Simulation summary

- CuC2N3 in Cmcm, Fe substituting for Cu, 1 in 6: rev-vdW-DF2 (remark: doubtful) M_tot per cell 2.999 Bohr magnetons, largest single-site spin moment (m_max) 2.774 Bohr magnetons
- In6Te2Se3S in P3m1, Pb substituting for In (site 6 of 6), 1 in 18: N12 (remark: doubtful) M_tot per cell 0.213 Bohr magnetons, largest single-site spin moment (m_max) 0.030 Bohr magnetons
- K2H2AlOF5 in Cmcm, Pb substituting for Al, 1 in 4: r²SCAN M_tot per cell 1 Bohr magnetons, largest single-site spin moment (m_max) 0.224 Bohr magnetons
- Sc2FePt in Fm-3m, Al substituting for Fe, 1 in 8: PBEsol+SOC (remark: doubtful) M_tot per cell 2.133 Bohr magnetons